Simulation summary

GeSi3 [R-3, #148], +1% uniaxial strain along [0001] by GGA-PBEsol -> mean density of states in a window of roughly ±0.2 eV centred on EF 0.128 states/eV per atom, total energy per atom referenced to zero strain 0.843 meV atom⁻¹, tension-positive uniaxial stress 1.483 GPa
AgScGeS4 [I-4] by DFT-LDA (remark: doubtful: it relaxed to a cell whose proportions differ from the given one's by over 8%) -> lowest zone-centre optic mode frequency (negative when imaginary) 40.06 cm⁻¹
Cd2HgZnTe4 [Pm, #6] by BEEF-vdW -> volume 36 Å^3/atom
Na2TlPSe4 [I-42m, #121], at 2 GPa by HSE -> volume 27 Å^3/atom